Calculated properties

N vacancy near the Si3N4/GaN interface, polar faces of GaN, 3.4 Å into the amorphous Si3N4 from interface 1, the Ga face, (0001), of GaN against Si3N4, total charge +1, reaction: the N vacancy + H2 → 2 H on its cations by r²SCAN + harmonic transition-state theory (remark: one path at one site in one model; only H's modes are counted; no tunnelling; not checked against measurements) => kinetic isotope effect on the forward rate, hydrogen over deuterium (at 125 °C) 1.7, kinetic isotope effect on the forward rate, hydrogen over deuterium (at 400 °C) 1.8, kinetic isotope effect on the reverse rate, hydrogen over deuterium (at 125 °C) 1.7, kinetic isotope effect on the reverse rate, hydrogen over deuterium (at 400 °C) 1.5
slab model of the orthorhombic Pca21 ZrO2 (101) surface (free-standing, 4 cation layers), polar axis [001], no adsorbates by one-shot HSE06 on r²SCAN+rVV10 orbitals and geometries (remark: not checked against measurements; the k-mesh can miss a band edge) => ionisation energy (polarization's positive face) 6.08 eV, ionisation energy (polarization's negative face) 7.06 eV, electron affinity (polarization's positive face) 1.62 eV, electron affinity (polarization's negative face) 2.60 eV, calculated band gap (counting any surface states) 4.46 eV